initially bare Si(100), with buckled dimers (p(2×2)), then modified (added F: 1.7 per nm²), recoil ejection of F from the surface, kick along the outward normal to the F atom, which has 1 F-Si bond to the surface and is outermost, 1.18 nm² cell at 0 K
functional: RPBE on r2SCAN geometries
remark: the same calculation in r2SCAN missed its lab check on differences between elements' cohesive energies
ΔE for removal of neutral F to infinity (all atoms frozen): 5.51 eV

initially bare monoclinic HfO2(-111), then modified (O replaced by 2 F: 0.8 per nm²), recoil ejection of HfF from the surface, kick along the outward normal to the group HfF as a whole with ligands that it shared with its neighbours, which has 5 Hf-O, 1 Hf-F and 1 F-Hf bonds to the surface and whose Hf lies 1.23 Å below the highest atom, 1.31 nm² cell at 0 K
functional: HSE06 on r2SCAN geometries
remark: not checked against measurements
unrelaxed removal energy of neutral HfF (all atoms fixed): 21.83 eV